compound  symmetry  system  method  remark  result
orthorhombic SrCaAg2Au2Si4  No. 21  with the lattice vectors of SrCaAg2Cu2Si4  PBEsol  -  electronic density of states near the Fermi level (within about 0.2 eV) 0.261 states/eV per atom
Rb2PbSe2O8  R-3m  -  MACE-MPA-0 (machine-learned potential)  -  arithmetic mean of the Voigt and Reuss shear moduli 13.61 GPa; Young's modulus (Voigt–Reuss–Hill average) 35.25 GPa; elastic constant C11 53.32 GPa; elastic constant C12 27.96 GPa; elastic constant C13 14.66 GPa; elastic constant C33 42.27 GPa
trigonal Ga6P3As2Sb  No. 156  -  SCAN0  -  calculated energy gap 1.13 eV
hexagonal Mg4IrCuIn2  No. 187  -  r2SCAN  -  electronic density of states near the Fermi level (within about 0.2 eV) 0.348 states/eV per atom
RbLi2As  Fm-3m  -  AM05  without LO-TO splitting  highest phonon wavenumber at q = 0 (without LO–TO splitting) 240 cm-1
cubic GeF4  No. 217  under an applied pressure of 4 GPa  MACE-MPA-0+D3(BJ) (machine-learned potential)  without LO-TO splitting  highest phonon wavenumber at q = 0 (without LO–TO splitting) 690 cm-1
triclinic ScBiS2  No. 1  -  r2SCAN  -  hole eff. mass (directional harmonic avg.) 0.208 m₀; arithmetic mean of the Voigt and Reuss shear moduli 17.25 GPa; Young's modulus (Voigt–Reuss–Hill average) 45.61 GPa; Poisson's ratio νH in the Hill approximation 0.322; isotropic aggregate VP 3.569 km/s
tetragonal Ti2AgCu  No. 99  -  EAM (force field)  doubtful: it relaxed to a cell whose proportions differ from the given one's by over 8%  elastic constant C44 68.47 GPa; Poisson's ratio νH in the Hill approximation 0.366; isotropic aggregate VP 4.466 km/s; isotropic aggregate VS 2.050 km/s; Debye temperature ΘD from the average sound velocity 270.6 K